{"formula": "amorphous phase of In-Ga-Zn-O with 5:1:3 cation stoichiometry", "case": "O atom (bonded to 2 In and 2 Zn at 1.97 to 2.18 Å), pristine structure from quench run 2", "xc": "HSE06 on r2SCAN geometries", "remark": "such values missed their lab check; a learned potential made the glass", "oxygen-17 quadrupolar coupling C_Q [MHz]": 2.62}
{"formula": "low-density amorphous InGaZnO4 (5.24 g/cm³)", "case": "O atom (bonded to 2 In and 2 Ga; to 2 In and 1 Ga without the defect; 2.61 Å from the defect) at an O vacancy holding one H (charge -1; as H on metal; the missing O was bonded to 1 In, 1 Ga and 1 Zn; nearest metals Ga at 1.7 Å, Zn at 1.9 Å, Zn at 2.9 Å, In at 3.2 Å and In at 3.6 Å)", "xc": "HSE06 on r2SCAN geometries", "remark": "such values missed their lab check; a learned potential made the glass; it may ionize in a larger cell; metals trap two of the electrons, and in HSE06 such forms are almost never as stable as charge +1", "oxygen-17 quadrupolar coupling C_Q [MHz]": 2.22}
{"formula": "amorphous form of Ga2O3", "case": "O atom (bonded to 3 Ga at 1.91 to 2.02 Å), pristine structure from quench run 2", "xc": "r2SCAN with semicore states", "remark": "such values missed their lab check; a learned potential made the glass", "oxygen-17 quadrupolar coupling C_Q [MHz]": 5.50}
{"formula": "amorphous In-Ga-Zn oxide (In:Ga:Zn = 2:1:2)", "case": "O atom (bonded to 3 In and 1 Zn; 2.69 Å from the defect) at an O vacancy holding one H (charge -1; as H on metal; the missing O was bonded to 1 In, 1 Ga and 1 Zn; nearest metals Ga at 1.9 Å, Zn at 1.9 Å, In at 2.2 Å, In at 3.5 Å and Ga at 3.5 Å)", "xc": "LAK on r2SCAN geometries", "remark": "such values missed their lab check; a learned potential made the glass; it may ionize in a larger cell; metals trap two of the electrons, and in HSE06 such forms are almost never as stable as charge +1", "oxygen-17 quadrupolar coupling C_Q [MHz]": 1.65}
{"formula": "amorphous In-Ga-Zn oxide (In:Ga:Zn = 3:1:2)", "case": "O atom (bonded to 3 In and 1 Zn; 3.62 Å from the defect) at an O vacancy (charge 0; the missing O was bonded to 2 In and 1 Ga; nearest metals Ga at 1.5 Å, In at 1.8 Å, In at 2.5 Å, Ga at 3.4 Å and Zn at 3.5 Å)", "xc": "LAK on r2SCAN geometries", "remark": "such values missed their lab check; a learned potential made the glass", "oxygen-17 quadrupolar coupling C_Q [MHz]": -2.09}
{"formula": "amorphous Ga-Zn oxide (Ga:Zn = 1:5)", "case": "O atom (bonded to 1 Ga and 2 Zn; 3.94 Å from the defect) at an O vacancy holding one H (charge +1; as H on metal; the missing O was bonded to 1 Ga and 2 Zn; nearest metals Ga at 1.9 Å, Zn at 2.0 Å, Zn at 2.6 Å, Zn at 2.8 Å and Zn at 2.9 Å)", "xc": "HSE06 on r2SCAN geometries", "remark": "such values missed their lab check; a learned potential made the glass; includes a lasting rearrangement of the glass", "oxygen-17 quadrupolar coupling C_Q [MHz]": 5.01}
{"formula": "amorphous phase of In-Ga-Zn-O with 5:1:6 cation stoichiometry", "case": "O atom (bonded to 1 In and 3 Zn; 3.93 Å from the defect) at interstitial H (charge -1; as H on metal; nearest metals Zn at 1.7 Å, Zn at 1.8 Å, Zn at 2.7 Å, Zn at 3.1 Å and Zn at 3.2 Å)", "xc": "HSE06 on r2SCAN geometries", "remark": "such values missed their lab check; a learned potential made the glass; usually not the lowest form at this charge", "oxygen-17 quadrupolar coupling C_Q [MHz]": -2.22}
{"formula": "amorphous In-Ga-Zn oxide (In:Ga:Zn = 3:1:1)", "case": "O atom (neighbours In at 2.03 Å (which has 5 O), In at 2.04 Å (4 O), In at 2.15 Å (6 O); 2.81 Å from the defect) at an O vacancy holding one H (charge -1; as H on metal; the missing O was bonded to 3 In and 1 Ga; nearest metals Ga at 1.7 Å, In at 2.4 Å, In at 2.6 Å, In at 2.9 Å and In at 3.4 Å)", "xc": "LAK on r2SCAN geometries", "remark": "such values missed their lab check; a learned potential made the glass; it may ionize in a larger cell; metals trap two of the electrons, and in HSE06 such forms are almost never as stable as charge +1; includes a lasting rearrangement of the glass; the sign means little, as η is near 1", "oxygen-17 quadrupolar coupling C_Q [MHz]": -2.95, "EFG asymmetry parameter η": 0.85}
{"formula": "amorphous phase of In-Ga-Zn-O with 1:1:2 cation stoichiometry", "case": "O atom (bonded to 1 In, 1 Ga and 1 Zn at 1.82 to 2.05 Å), pristine structure from quench run 6", "xc": "r2SCAN with semicore states", "remark": "such values missed their lab check; a learned potential made the glass; the sign means little, as η is near 1", "oxygen-17 quadrupolar coupling C_Q [MHz]": 4.83}
{"formula": "amorphous In-Ga oxide (In:Ga = 1:1)", "case": "O atom (bonded to 2 In and 1 Ga; to 2 In and 2 Ga without the defect; 3.12 Å from the defect) at interstitial H (charge -1; as H on metal; nearest metals Ga at 1.7 Å, In at 2.0 Å, In at 2.7 Å, Ga at 3.0 Å and In at 3.6 Å)", "xc": "r²SCAN", "remark": "such values missed their lab check; a learned potential made the glass; usually not the lowest form at this charge", "oxygen-17 quadrupolar coupling C_Q [MHz]": 5.14, "EFG asymmetry parameter η": 0.49}
{"formula": "amorphous oxide of In and Ga in the atomic ratio 2:1", "case": "O atom (bonded to 4 In; 2.87 Å from the defect) at an O vacancy (charge +2; the missing O was bonded to 2 In and 1 Ga; nearest metals Ga at 1.8 Å, In at 2.5 Å, In at 2.6 Å, In at 2.9 Å and In at 3.4 Å)", "xc": "r²SCAN", "remark": "such values missed their lab check; a learned potential made the glass; includes a lasting rearrangement of the glass", "oxygen-17 quadrupolar coupling C_Q [MHz]": 3.13, "EFG asymmetry parameter η": 0.71}
{"formula": "amorphous oxide of Ga and Zn in the atomic ratio 1:1", "case": "O atom (bonded to 1 Ga and 3 Zn; to 1 Ga and 2 Zn without the defect; 3.81 Å from the defect) at an O vacancy holding one H (charge -1; as H on metal; the missing O was bonded to 2 Ga and 2 Zn; nearest metals Ga at 1.3 Å, Zn at 1.8 Å, Zn at 2.1 Å, Zn at 3.2 Å and Zn at 3.4 Å)", "xc": "HSE06 on r2SCAN geometries", "remark": "such values missed their lab check; a learned potential made the glass; metals trap two of the electrons, and in HSE06 such forms are almost never as stable as charge +1", "oxygen-17 quadrupolar coupling C_Q [MHz]": 2.23}